Simulation summary

Task: estimate the r2SCAN+rVV10 result for the reaction Al-O + CH3OH → Al-OCH3 + H-O of one molecule with one Al-O bond in LaAlO₃ glass (one representative bond, r = 1.75 Å, attacked atom Al (neighbors O ×4), leaving atom O (neighbors Al ×2, La ×2, angles to the bond 85°/121°/126°)) (remark: this method missed its lab check on reaction energies; a learned potential made the glass; other bonds change too; the search is unsure in glasses with a metal; the attacked bond doesn't fully break).
Answer: ΔG of reaction at 25 °C, 1 bar per gas 2.92 eV, ΔG of reaction at 400 °C, 1 bar per gas 3.68 eV and ΔG of reaction at 900 °C, 1 bar per gas 4.64 eV

Q: What does ωB97M-V//ωB97X-D3(BJ) give for the homogeneous gas reaction in which CoCl₂ and SiH(CH₃)₃ swap ligands to yield CoHCl and SiCl(CH₃)₃ (remark: not checked against measurements)?
A: The H(products) − H(reactants) at 298 K is 40.1 kJ mol⁻¹, the Gibbs free energy of reaction at 100 °C and 1 bar is 38.0 kJ mol⁻¹, the Gibbs free energy of reaction at 200 °C and 1 bar is 36.7 kJ mol⁻¹, the Gibbs free energy of reaction at 300 °C and 1 bar is 35.1 kJ mol⁻¹ and the Gibbs free energy of reaction at 400 °C and 1 bar is 33.4 kJ mol⁻¹.

Q: What does r2SCAN+rVV10 on r2SCAN geometries give for the recoil ejection of H from the surface of Si(110):H (1 H per top Si) + 4.8 HCl/nm² (primary knock-on atom H, 0.81 Å deeper than the outermost atom, 1 H–Si bond to the slab, directed along the normal toward vacuum, 1.25 nm² cell, 0 K) (remark: the same calculation in r2SCAN missed its lab check on differences between elements' cohesive energies)?
A: The vertical dissociation energy for removing a neutral hydrogen atom at fixed geometry is 3.81 eV.

Q: What does PBEsol on HSE06 geometries give for Cu in an interstitial position next to N replacing O in sapphire (aluminum oxide) (charge +3, spin 3/2, about C1 symmetry, nucleus: O with 4 Al at 1.85 to 1.98 Å, 2.58 Å from the atom with the most spin)?
A: The Fermi contact hyperfine coupling a_iso of ¹⁷O is -3.60 MHz, the anisotropic ¹⁷O hyperfine coupling constant b (A∥ = a + 2b) is -4.08 MHz, the ¹⁷O quadrupole coupling constant is 2.51 MHz and the N↑ − N↓ in the atom's Voronoi cell is 0.071 electrons.